Computed values

Within DFT (PBE), Mo1 O6 Re1 [P4/mmm] (ε_biax = +1% in the (001) plane) is found to have a N(E) within ~0.2 eV of EF of 0.163 states/eV per atom, a strain energy Es of 5.213 meV per atom and an average in-plane stress (tensile positive) of 5.910 GPa.
Within PET-MAD-S 1.6 (machine-learned potential), Al3GaTe4 [I422] is found to have an atomic volume of 28.8 Å^3/atom.
Within WC, Hf1 O8 Si2 Zr1 [I4̄m2] is found to have a calculated bandgap of 4.65 eV.
Measurements on ZrN (cubic, Fm-3m) find a formation enthalpy of -366 kJ/mol. Within DFT (PBEsol), ZrN [P63/mmc] (started as NiAs type) is found to have a formation enthalpy of -1.60 eV/atom.
Within MACE-MPA-0 (machine-learned potential), As4 Cd1 In4 Te1 [R3m] is found to have a modulus of rigidity (Hill average) of 17.88 GPa, a Young's modulus E in the Hill approximation of 47.74 GPa, an elastic constant C11 of 77.45 GPa, an elastic constant C12 of 34.66 GPa, an elastic constant C13 of 30.50 GPa and an elastic constant C33 of 88.86 GPa.
Within PET-OMat-S (machine-learned potential), WMo3N2 [Imm2] (+0.8% biaxial strain in the (100) plane) is found to have an atomic volume of 12.4 Å^3/atom.
Mg2 N4 Si1 Sn1 [I4̄] (ε_biax = +3% in the (100) plane) was studied in DFT (PBEsol), where its calculated lowest direct band-gap energy E_dir equals 2.107 eV.
Rb6Cl5Br [Cmmm] (on the lattice of Cs6Cl5Br) was studied in DFT (PBE), where its calculated bandgap equals 4.10 eV.
Within r2SCAN meta-GGA, 14H-silicon carbide (ε_biax = +1.5% in the (101̄0) plane) (remark: doubtful) is found to have a strain energy Es of 8.042 meV per atom.
Within r2SCAN meta-GGA, As1 Ga4 N3 [Pmm2] ([010]–[100] shear strain: +1.5%) is found to have a N(E) within ~0.2 eV of EF of 0.077 states/eV per atom.
Within DFT (PBEsol), La1 Rh1 Si3 [I4mm] is found to have a formation enthalpy of -0.90 eV/atom.
Within DFT (PBE), a freestanding sheet of Te4 Ti1 V1 is found to have a N(E) within ~0.2 eV of EF of 0.564 states/eV per atom, a spin polarization near EF of 30.70 % and a maximum site-projected spin moment of 1.206 μ_B.
Within MACE-MPA-0+D3(BJ) (machine-learned potential), Al4Se3S [P3m1] (+3% biaxial strain in the (0001) plane) is found to have an atomic volume of 24.6 Å^3/atom.
Within PET-MAD-S 1.6 (machine-learned potential), LuSc2F9 [Cmmm] is found to have a lowest zone-centre optic mode frequency (negative when imaginary) of 13.37 1/cm.
Within DFT (PBE), ZrTiSi2 [Pmm2] (at 15 GPa) is found to have a length of lattice vector a of 3.683 Å, a lattice parameter b of 3.814 Å, a unit-cell edge length c of 4.205 Å, a density of 5.489 g/cm³, an avg. NN distance rNN of 2.651 Å and a shortest Ti–neighbor distance in the first coordination shell of 2.651 Å.
Mn1 Ni6 Pt1 [Fm3̄m] was studied in DFT (PBEsol), where its atomic volume equals 11.3 Å^3/atom.